Formula & System & Theory & Remark & Result \\
\hline
gas-phase protolysis Pt(CH3)2Cp(OH) + H2O → Pt(CH3)Cp(OH)2 + CH4 & - & PW6B95-D3(BJ)//ωB97X-D3(BJ) & the same calculation in ωB97M-V missed its lab check on transition metals' reaction enthalpies & reaction enthalpy ΔH$_{r}$ (298 K) 26.4 kJ/mol \\
WCl$_{6}$ + (CH$_{3}$)$_{3}$CNH$_{2}$ → W((CH$_{3}$)$_{3}$CNH)Cl$_{5}$ + HCl (protonolysis, gas phase) & - & r2SCAN-D4//ωB97X-D3(BJ) & the same calculation in ωB97M-V missed its lab check on transition metals' reaction enthalpies & reaction enthalpy ΔH$_{r}$ (298 K) -0.2 kJ/mol \\
gas-phase abstraction Sc(Me-amd)3 + CH3 → Sc(CH3NC(CH3)NCH2)(Me-amd)2 + CH4 & Me-amd: N,N'-dimethylacetamidinate & r2SCAN-D4//ωB97X-D3(BJ) & the same calculation in ωB97M-V missed its lab check on transition metals' reaction enthalpies & reaction enthalpy ΔH$_{r}$ (298 K) -83.8 kJ/mol \\
gas-phase abstraction MoH2(EtCp)2 + H → MoH(EtCp)2 + H2 & - & PW6B95-D3(BJ)//ωB97X-D3(BJ) & the same calculation in ωB97M-V missed its lab check on transition metals' reaction enthalpies & reaction enthalpy ΔH$_{r}$ (298 K) -153.1 kJ/mol \\
the gas-phase silylation Rh(EtCp)(cod) + SiH4 → Rh(SiH3)(cod) + EtCpH & EtCpH: 1-ethylcyclopentadiene, cod: 1,5-cyclooctadiene & ωB97M-V//ωB97X-D3(BJ) & not checked against measurements & reaction enthalpy ΔH$_{r}$ (298 K) 178.4 kJ/mol; reaction Gibbs energy Δ$_{r}$G at 100 °C and 1 bar 152.9 kJ/mol; reaction Gibbs energy Δ$_{r}$G at 200 °C and 1 bar 145.8 kJ/mol; reaction Gibbs energy Δ$_{r}$G at 300 °C and 1 bar 138.7 kJ/mol; reaction Gibbs energy Δ$_{r}$G at 400 °C and 1 bar 131.5 kJ/mol \\
gas-phase ligand-exchange reaction Nb(N(CH$_{3}$)$_{2}$)5 + SiH$_{2}$Cl$_{2}$ → Nb(N(CH$_{3}$)$_{2}$)4Cl + SiH$_{2}$ClN(CH$_{3}$)$_{2}$ & - & r2SCAN-D4//ωB97X-D3(BJ) & not checked against measurements & reaction enthalpy ΔH$_{r}$ (298 K) -78.2 kJ/mol \\
gas-phase abstraction from Al(C$_{2}$H$_{5}$)$_{3}$ by atomic hydrogen to form Al(C$_{2}$H$_{4}$)(C$_{2}$H$_{5}$)$_{2}$ and H$_{2}$ & - & r2SCAN-D4//ωB97X-D3(BJ) & - & reaction enthalpy ΔH$_{r}$ (298 K) -88.9 kJ/mol \\
gas-phase metathesis reaction Mo(N(CH$_{3}$)$_{2}$)4 + Al(CH$_{3}$)$_{3}$ ⟶ Mo(N(CH$_{3}$)$_{2}$)3(CH$_{3}$) + Al(N(CH$_{3}$)$_{2}$)(CH$_{3}$)$_{2}$ & - & PW6B95-D3(BJ)//ωB97X-D3(BJ) & not checked against measurements; a ground state's spin is unsure & reaction enthalpy ΔH$_{r}$ (298 K) 4.1 kJ/mol \\